{"compound": "Pt2SSe3", "space_group": "#8", "method": "HSE06 hybrid DFT", "calculated electronic band gap [eV]": 0.0}
{"compound": "Al7Au3Gd", "space_group": "#167", "method": "GGA-PBE", "average DOS within approximately ±0.4 eV of the Fermi level [states/eV per atom]": 0.352, "near-EF spin polarization [%]": -39.76, "largest atomic spin magnetic moment [Bohr magnetons]": 6.989}
{"compound": "CuPbO2", "space_group": "#123", "method": "MACE-MPA-0 (machine-learned potential)", "remark": "without LO-TO splitting", "top zone-centre optical mode [cm-1]": 453}
{"compound": "CuLu2S4", "space_group": "#139", "method": "MACE-MPA-0 (machine-learned potential)", "volume [A^3/atom]": 20}
{"compound": "Nb5TaZrN7", "space_group": "#8", "method": "MACE-MPA-0 (machine-learned potential)", "VRH shear modulus G [GPa]": 75.29, "Hill Young's modulus EH [GPa]": 208.1, "polycrystalline Poisson's ratio ν (Hill average)": 0.382, "longitudinal sound velocity vl (polycrystalline) [km/s]": 6.703, "polycrystalline transverse sound velocity [km/s]": 2.932, "ΘD (elastic) [K]": 439.2}
{"compound": "Al2LuLaO6", "space_group": "#123", "system": "pressurized to 1.5 GPa", "method": "GGA-PBEsol", "remark": "doubtful", "hole effective mass (harmonic mean over directions) [m0]": 1.351}
{"compound": "antiperovskite AlLa3C", "system": "[110], [001] shear strain component = +1.2%", "method": "SevenNet-l3i5 (machine-learned potential)", "strain energy [meV atom⁻¹]": 0.280, "shearing stress (τ) [GPa]": 0.265}
{"compound": "Fe20Be3C6", "space_group": "#225", "method": "GGA-PBE", "largest atomic spin magnetic moment [Bohr magnetons]": 2.030}
{"compound": "FeGeSSe", "space_group": "#26", "method": "revPBE", "remark": "not the ground state", "average DOS within approximately ±0.4 eV of the Fermi level [states/eV per atom]": 0.806, "near-EF spin polarization [%]": -64.19, "largest atomic spin magnetic moment [Bohr magnetons]": 3.101}
{"compound": "InAg5", "space_group": "#25", "method": "PET-OMat-S (machine-learned potential)", "VRH shear modulus G [GPa]": 19.98, "Hill Young's modulus EH [GPa]": 55.10, "polycrystalline Poisson's ratio ν (Hill average)": 0.379, "longitudinal sound velocity vl (polycrystalline) [km/s]": 3.264, "polycrystalline transverse sound velocity [km/s]": 1.442, "ΘD (elastic) [K]": 182.1}
{"compound": "YSc2GaN4", "space_group": "P2/m", "method": "GGA-PBEsol", "bulk modulus [GPa]": 191}
{"compound": "Hg3Mg2Te5", "space_group": "#44", "system": "[100], [010] shear strain component = +2.25%", "method": "DFT-LDA", "remark": "doubtful: the gap is so narrow that the bands may be inverted", "effective mass of electrons [m0]": 0.03}
{"compound": "HfWTe4", "system": "atomically thin sheet, in-plane strain: +0.5%, biaxial", "method": "MACE-MPA-0 (machine-learned potential)", "remark": "without LO-TO splitting", "top zone-centre optical mode [cm-1]": 202}
{"compound": "W2SSe3", "space_group": "#156", "system": "uniaxially strained by -1% along [1-100]", "method": "r2SCAN meta-GGA", "hole effective mass (harmonic mean over directions) [m0]": 0.755}
{"compound": "CsCl-type MnPd", "method": "GGA-PBEsol", "E_form [eV per atom]": -0.1}
{"compound": "In2Sc3N5", "space_group": "#166", "system": "pressurized to 2 GPa", "method": "GGA-PBEsol", "volume [A^3/atom]": 12}